First-principles data

Task: estimate the r²SCAN result for MnAmOTe2 (C2/m).
Answer: plasma frequency 1.86 eV, rms Fermi velocity 2.11 ×10⁵ m/s, resistivity times mean free path 35.5 ×10⁻¹⁶ Ω m², lowest plasma frequency 1.45 eV, highest plasma frequency 2.18 eV and resistivity times mean free path along best axis 29.4 ×10⁻¹⁶ Ω m²

Task: estimate the r²SCAN result for Co₃Rh (P6₃/mmc, #194).
Answer: plasma frequency 5.60 eV, rms Fermi velocity 4.51 ×10⁵ m/s, resistivity times mean free path 8.57 ×10⁻¹⁶ Ω m², lowest plasma frequency 5.36 eV, highest plasma frequency 6.03 eV and resistivity times mean free path along best axis 5.99 ×10⁻¹⁶ Ω m²

Q: What does r²SCAN give for SrAg6In2 (P4/mmm)?
A: The plasma frequency is 5.53 eV, the rms Fermi velocity is 8.33 ×10⁵ m/s, the resistivity times mean free path is 14.0 ×10⁻¹⁶ Ω m², the lowest plasma frequency is 5.14 eV, the highest plasma frequency is 5.71 eV and the resistivity times mean free path along best axis is 12.7 ×10⁻¹⁶ Ω m².

Task: estimate the r²SCAN result for ScAlB₄ (Pbam, #55).
Answer: plasma frequency 4.06 eV, rms Fermi velocity 6.33 ×10⁵ m/s, resistivity times mean free path 19.9 ×10⁻¹⁶ Ω m², lowest plasma frequency 3.02 eV, highest plasma frequency 5.39 eV and resistivity times mean free path along best axis 12.1 ×10⁻¹⁶ Ω m²